[RPBE] CuSb3Sn2 [Cc, no. 9], (13-1) surface: E_surf = 0.3 J/m²
[DFT-r2SCAN] Nb6OsPd [Pm-3, no. 200], (210) surface: E_surf = 2.7 J/m²
[r2SCAN+U] CuFeO3 [R-3, no. 148], (01-12) surface: E_surf = 1.3 J/m²
[DFT-r2SCAN] BaMg4Si3 [P4/mmm, no. 123], (101) surface: E_surf = 0.8 J/m²
[DFT-r2SCAN] LaPd6Te2 [I4mm], (001) surface: E_surf = 0.4 J/m²
[DFT-r2SCAN] KLuSe3Zn [Cmcm, no. 63], (130) surface: E_surf = 0.4 J/m²
[r2SCAN+rVV10] InSSc3 [Pnma, no. 62], (102) surface: E_surf = 1.4 J/m²
[DFT-r2SCAN] Fe4CoSiB2 [I4/mcm], (310) surface: E_surf = 2.4 J/m²
[DFT-r2SCAN] AlHf2NZr [Cmcm, no. 63], (001) surface: E_surf = 2.0 J/m²
[RPBE] In3Sn [C2/m], (001) surface: E_surf = 0.2 J/m²
[r2SCAN+rVV10] CInTi2 [P6_3/mmc, no. 194], (10-10) surface: E_surf = 2.1 J/m²
[DFT-r2SCAN] Al4CoGd2Ge2 [I4/mmm, no. 139], (001) surface: E_surf = 0.9 J/m²